DFT results

- NbRu2RhAl2 [No. 99]: PET-OMat-S (machine-learned potential) shear modulus (Hill average) 84.22 GPa, Young's modulus (Hill average) 221.2 GPa, elastic constant C11 275.1 GPa, elastic constant C12 136.9 GPa, elastic constant C13 162.1 GPa, elastic constant C33 315.4 GPa
- CdPb3S3Se [No. 47]: PET-MAD-S 1.6 (machine-learned potential) shear modulus (Hill average) 26.06 GPa, Young's modulus (Hill average) 67.77 GPa, Poisson's ratio (Hill average) 0.300, longitudinal speed of sound in a polycrystal 3.539 km/s, transverse speed of sound in a polycrystal 1.891 km/s, elastic Debye temperature 212.6 K
- Cd3Zn4Te7 [No. 8]: Stillinger-Weber (force field) shear modulus (Hill average) 20.23 GPa, Young's modulus (Hill average) 53.25 GPa, Poisson's ratio (Hill average) 0.316, longitudinal speed of sound in a polycrystal 3.610 km/s, transverse speed of sound in a polycrystal 1.872 km/s, elastic Debye temperature 199.3 K
- NbVB6 [Cm]: MACE-MPA-0 (machine-learned potential) shear modulus (Hill average) 182.8 GPa, Young's modulus (Hill average) 448.0 GPa, Poisson's ratio (Hill average) 0.225, longitudinal speed of sound in a polycrystal 10.10 km/s, transverse speed of sound in a polycrystal 6.016 km/s, elastic Debye temperature 968.7 K
- TiRuRhB [No. 216]: PET-OMat-S (machine-learned potential) shear modulus (Hill average) 74.36 GPa, Young's modulus (Hill average) 202.7 GPa, elastic constant C11 400.6 GPa, elastic constant C12 170.2 GPa, elastic constant C44 55.07 GPa, Poisson's ratio (Hill average) 0.363
- Mg3BN3 [P4/mmm]: WC shear modulus (Hill average) 52.92 GPa, Young's modulus (Hill average) 138.2 GPa, elastic constant C11 272.8 GPa, elastic constant C12 26.36 GPa, elastic constant C13 50.93 GPa, elastic constant C33 267.6 GPa
- Nb3ZnIn2 [No. 123], on the lattice of Zr3ZnIn2: PBEsol shear modulus (Hill average) 41.78 GPa, Young's modulus (Hill average) 106.8 GPa, elastic constant C11 150.0 GPa, elastic constant C12 30.83 GPa, elastic constant C13 55.54 GPa, elastic constant C33 136.7 GPa
- ordered CdSe0.8Te0.2 [No. 160]: Stillinger-Weber (force field) shear modulus (Hill average) 27.57 GPa, Young's modulus (Hill average) 69.90 GPa, elastic constant C11 87.74 GPa, elastic constant C12 31.59 GPa, elastic constant C13 29.51 GPa, elastic constant C33 94.84 GPa
- CoNi4 [No. 87]: PBEsol shear modulus (Hill average) 115.2 GPa, Young's modulus (Hill average) 296.8 GPa, elastic constant C11 360.1 GPa, elastic constant C12 154.2 GPa, elastic constant C13 185.4 GPa, elastic constant C33 327.3 GPa
- Mn2CuAu3 [No. 65]: PET-OMat-S (machine-learned potential) (remark: doubtful: it relaxed to a cell whose proportions differ from the given one's by over 8%) shear modulus (Hill average) 31.55 GPa, Young's modulus (Hill average) 87.08 GPa, highest zone-centre vibration of the computed cell 198.3 cm⁻¹, Poisson's ratio (Hill average) 0.380, longitudinal speed of sound in a polycrystal 3.509 km/s, transverse speed of sound in a polycrystal 1.543 km/s
- Pb3CdSe4 [P4/mmm]: PBEsol shear modulus (Hill average) 28.02 GPa, Young's modulus (Hill average) 71.81 GPa, elastic constant C11 90.69 GPa, elastic constant C12 55.69 GPa, elastic constant C13 17.35 GPa, elastic constant C33 130.5 GPa
- Sc2Ti2BiSb [No. 107]: SevenNet-0 (machine-learned potential) shear modulus (Hill average) 18.10 GPa, Young's modulus (Hill average) 50.58 GPa, elastic constant C11 90.22 GPa, elastic constant C12 64.39 GPa, elastic constant C13 85.28 GPa, elastic constant C33 140.9 GPa
- Zr5Ir4Co [No. 123]: SevenNet-l3i5 (machine-learned potential) shear modulus (Hill average) 20.85 GPa, Young's modulus (Hill average) 60.24 GPa, elastic constant C11 183.7 GPa, elastic constant C12 169.2 GPa, elastic constant C13 181.9 GPa, elastic constant C33 245.8 GPa
- Ag2MnSO6 [No. 146]: SevenNet-0+D3(BJ) (machine-learned potential) shear modulus (Hill average) 22.97 GPa, Young's modulus (Hill average) 64.58 GPa, elastic constant C11 206.5 GPa, elastic constant C12 115.6 GPa, elastic constant C13 68.48 GPa, elastic constant C33 144.4 GPa
- MgHg4SeTe4 [Imm2]: PET-OMAD-S (machine-learned potential) shear modulus (Hill average) 10.87 GPa, Young's modulus (Hill average) 29.98 GPa, Poisson's ratio (Hill average) 0.379, longitudinal speed of sound in a polycrystal 2.803 km/s, transverse speed of sound in a polycrystal 1.238 km/s, elastic Debye temperature 129.5 K
- MgRh2S4 [Fd-3m], on the lattice of MnRh2S4: PBEsol shear modulus (Hill average) 25.35 GPa, Young's modulus (Hill average) 71.91 GPa, elastic constant C11 164.1 GPa, elastic constant C12 138.8 GPa, elastic constant C44 40.24 GPa